Calculated properties

amorphous InGaZnO4 (cooled at 3 K/ps), O atom (neighbours Ga at 1.88 Å (which has 4 O), Ga at 1.92 Å (3 O), Zn at 1.98 Å (4 O), Zn at 2.19 Å (4 O); 2.12 Å from the defect) at an O vacancy (charge 0; the missing O was bonded to 1 In, 1 Ga and 1 Zn; nearest metals Ga at 1.5 Å, Zn at 1.8 Å, In at 1.8 Å, In at 3.4 Å and Zn at 3.4 Å), 1 eV broadening, energy scale calibrated to ZnO's measured peak by r2SCAN with a full core hole (remark: not checked against measurements; a learned potential made the glass) -> O K-edge absorption cross section at the 1st of 3 peaks 0.97 Mb, σ_peak (O K-edge, 2nd of 3 peaks) 1.10 Mb, O K-edge absorption cross section at the 3rd of 3 peaks 0.68 Mb